r2SCAN+rVV10 run on Si0.5Ge0.5(100)-(2×1), with one H on each dimer atom, etch step (*Ge)GeH3 → *GeH + GeH2(g) (GeH2 leaving; once the site has reacted with 2 H2), 1.22 nm² cell (remark: its k-points omit Γ, so the gap may be too wide; may include the relief of strain in an etched pit; one random arrangement of the alloy) finished: calculated E_LUMO − E_HOMO of the reacted thin slab (surface states counted, any gas product removed) = 1.82 eV
HSE06-D3(BJ)//r2SCAN+rVV10 run on α-cristobalite SiO2(101) surface with 4.9 single silanol groups/nm², reaction O-H* + Mg(EtCp)2 → O-Mg(EtCp)* + EtCpH (first ligand exchange), 1.63 nm² supercell finished: calculated electronic gap of the thin slab model with its surface states prior to the reaction step = 7.75 eV, position of the slab's highest filled level on the vacuum scale prior to the reaction step = -9.20 eV, vacuum-referenced LUMO level of the slab prior to the reaction = -1.44 eV, calculated thin-slab band gap with surface states for the product surface after any gaseous product has desorbed = 5.05 eV, E_HOMO − E_vac of the slab after the reaction step with any gaseous product removed = -6.43 eV, vacuum-aligned lowest empty level of the slab after reaction and purge of any gaseous product = -1.38 eV
HSE06-D3(BJ)//r2SCAN+rVV10 run on OH-functionalized silicon (111) with a single Si-OH bond at each outermost atom, etch step (*Si)3Si(OH) + HF(g) + H2O(g) → (*Si)3SiF + H2O(g) + H2O(g) (HF replacing OH, with H2O as the proton's relay), 1.15 nm² surface cell (remark: its k-points omit Γ, so the gap may be too wide) finished: calculated thin-slab bandgap (before the etch step, surface states included) = 1.74 eV, vacuum-referenced highest occupied eigenvalue of the slab prior to the step = -4.91 eV, E_LUMO − E_vac of the slab before reaction = -3.17 eV, calculated E_LUMO − E_HOMO of the reacted thin slab (surface states counted, any gas product removed) = 1.74 eV, E_HOMO − E_vac of the slab (after the step, any gaseous product desorbed) = -5.12 eV, vacuum-aligned lowest unoccupied level of the product slab, free of gaseous products = -3.38 eV
HSE06-D3(BJ)//r2SCAN+rVV10 run on (0001) face of beta-Si3N4 bearing 6.0 fluorine atoms and 6.0 NH groups per square nanometer, etch step (*N)2(*NH)SiF + HF(g) → (*N)(*NH)SiF2 + *NH (HF breaking the Si-N back bond (to *N)), 1.50 nm² surface cell (remark: one edge is a state of the slab's back) finished: calculated thin-slab bandgap (before the etch step, surface states included) = 5.01 eV, vacuum-referenced highest occupied eigenvalue of the slab prior to the step = -6.91 eV, E_LUMO − E_vac of the slab before reaction = -1.90 eV